Calculations on a surface Ir atom (bonded to 9 Ir, and to N of the adsorbate; 0.1 Å above the adsorbate-free surface's top heavy atom) beside intact adsorbed NH3 on clean Ir(111) surface (surface coverage 0.98 nm⁻²) with r2SCAN+rVV10 yield a d_min(Ir–Ir) of 2.72 Å, a maximum bond distance r_max(Ir–Ir) of 2.74 Å and a surface–adsorbate Ir–N bond length of 2.14 Å.